{"compound": "Li2MgTiO4", "space_group": "I-4m2", "system": "(100) surface, 8.1 Å film", "method": "PBEsol", "IP [eV]": 5.82}
{"compound": "Ba2O7V2(110)", "space_group": "#12", "system": "12.3 Å film", "method": "r²SCAN+rVV10", "IP [eV]": 6.01}
{"compound": "ordered Hf0.25Zr0.25Ti0.5Se2", "system": "two-dimensional structure", "method": "r²SCAN", "IP [eV]": 5.66}
{"compound": "In2S3", "space_group": "#8", "system": "two-dimensional structure, 3 layers", "method": "TPSS", "remark": "doubtful", "IP [eV]": 6.26}
{"compound": "Hf3N4(11-20)", "space_group": "#166", "system": "8.5 Å film", "method": "TASK", "IP [eV]": 2.78}
{"compound": "HgZnSeTe", "space_group": "Pmn21", "system": "(100) surface, 6.4 Å film", "method": "r²SCAN+SOC", "IP [eV]": 5.41}
{"compound": "MgO3Si post-perovskite(110)", "space_group": "#63", "system": "10.3 Å film", "method": "r²SCAN", "IP [eV]": 6.28}
{"compound": "ordered Hf0.75Zr0.25S2", "system": "Se_S center (next to 2 Hf and 1 Zr) in a sheet, 1 in 24", "method": "r²SCAN", "IP [eV]": 6.70}
{"compound": "Al2GeMgO6(001)", "space_group": "#15", "system": "10.0 Å film", "method": "HSE06", "IP [eV]": 8.21}
{"compound": "HISr", "space_group": "#129", "system": "two-dimensional structure, 2 layers", "method": "HSE06+D3", "IP [eV]": 7.02}
{"compound": "LiNaTe2Zn(11-20)", "space_group": "#156", "system": "11.0 Å film", "method": "r²SCAN", "IP [eV]": 5.11}
{"compound": "ClTl(001)", "space_group": "#225", "system": "9.5 Å film", "method": "HSE06", "IP [eV]": 6.09}